DFT results

DFT-PBEsol predicts that a (110)-oriented surface of MnFe₂CoNi₂ [P4mm] (6.9 Å thick film) has a specific surface energy of 2.97 J m⁻². PET-OMAD-S (machine-learned potential) gives a (010)-oriented surface of MgLa₃Pt₂AuIn₂ [Amm2] (13.2 Å thick film) a specific surface energy of 0.98 J m⁻².